First-principles data

Task: estimate the PBE result for CaSrNH (F-43m, #216).
Answer: computed least direct gap 1.60 eV

Q: What does r2SCAN give for GeO2 (I-4, #82)?
A: The net moment is 0.0 μB per atom.

Q: What does r2SCAN give for RbYbPt5 (P4/mmm)?
A: The density is 13.42 g/cm³, the cohesive energy is 4.83 eV/atom and the states at Fermi level is 1.12 per eV per atom.

Task: estimate the r2SCAN+rVV10 result for YbBa2Cl6 (P-3m1, #164).
Answer: volume 30 Å³ per atom

Q: What does r2SCAN+rVV10 give for VCr2S4 (C2/m, #12)?
A: The largest atomic moment is 2.59 μB, the magnetisation is 0.00 T and the lead of parallel spins over the best other order is -154 meV per magnetic atom.

Task: estimate the r2SCAN result for BaTl3Cl5 (I4/mmm, #139).
Answer: density 5.64 g/cm³, energy above competing phases 27 meV/atom and cohesive energy 3.38 eV/atom

Q: What does HSEsol give for CaTlBr3 (Cmcm, #63)?
A: The computed least direct gap is 4.59 eV, the density is 5.07 g/cm³ and the energy above competing phases is -7 meV/atom.

Q: What does r2SCAN give for Ti2CaBaO6 (R3m, #160)?
A: The energy of formation is -3.4 eV per atom.

Task: estimate the r2SCAN result for pyrochlore Hf2Y2O7.
Answer: net moment 0.0 μB per atom

Q: What does r2SCAN give for Al2Ga3As5 (C2, #5)?
A: The volume is 23 Å³ per atom.

Task: estimate the r2SCAN+rVV10 result for TaBiBa2N2 (P21/m, #11) (NM calculation).
Answer: density 7.27 g/cm³ and cohesive energy 5.31 eV/atom

Task: estimate the r2SCAN+rVV10 result for Pd2IBrCl2 (Pc, #7).
Answer: energy of formation -0.5 eV per atom

Q: What does r2SCAN give for Cr2Li9N7 (C2, #5)?
A: The volume is 10 Å³ per atom.

Q: What does HSE06 give for TlPF6Ar2 (Fm-3m, #225)?
A: The computed band gap is 7.9 eV.

Q: What does r2SCAN give for CoFe3B2 (Cmmm, #65)?
A: The computed band gap is 0.0 eV.

Task: estimate the r2SCAN result for In2CdZr4 (Cmmm, #65).
Answer: volume 22 Å³ per atom

Q: What does PBE give for Cd3Cs2Te4 (Ibam, #72)?
A: The net moment is 0.0 μB per atom.

Q: What does HSE06 give for MnSi2O5 (C2/c)?
A: The volume is 10 Å³ per atom.

Task: estimate the r2SCAN result for TiBa3O5 (I4cm, #108).
Answer: volume 18 Å³ per atom

Task: estimate the PBE result for Gd2BaO2F4 (P-3m1, #164).
Answer: volume 16 Å³ per atom

Q: What does HSE06 give for BC (C2/m)?
A: The computed band gap is 4.1 eV.

Q: What does HSE06 give for AgLu8Li7O16 (Cm, #8)?
A: The computed band gap is 4.5 eV.

Q: What does r2SCAN give for Eu2Pd5Cu (P4/mmm)?
A: The density is 10.61 g/cm³, the energy above competing phases is 94 meV/atom, the cohesive energy is 4.10 eV/atom and the states at Fermi level is 1.28 per eV per atom.

Task: estimate the rev-vdW-DF2 result for InCdO2Cl (P-3m1, #164).
Answer: energy of formation -1.4 eV per atom

Q: What does derived from G0W0 with the Bethe-Salpeter equation (from r2SCAN) give for NaCsSe (P4/nmm, #129)?
A: The computed mismatch between the optical gap and 3.1 eV is 0.64 eV.

Q: What does r2SCAN+U give for VMnK2O5 (Ima2, #46)?
A: The net moment is 0.0 μB per atom.

Task: estimate the PBE result for MoW2Si6 (C2/m, #12).
Answer: net moment 0.0 μB per atom

Q: What does r2SCAN give for Co5VHf2B2 (P4/mbm, #127)?
A: The density is 10.53 g/cm³, the cohesive energy is 5.78 eV/atom and the states at Fermi level is 0.431 per eV per atom.

Q: What does PBE give for ReTaSb (F-43m, #216)?
A: The volume is 21 Å³ per atom.

Task: estimate the r2SCAN result for MgLa2O4 (I4/mmm, #139).
Answer: volume 15 Å³ per atom

Q: What does r2SCAN give for Na2SrCoP2O8 (P21/c, #14)?
A: The volume is 12 Å³ per atom.

Q: What does rev-vdW-DF2 give for BiTlO2 (P4mm, #99)?
A: The volume is 20 Å³ per atom.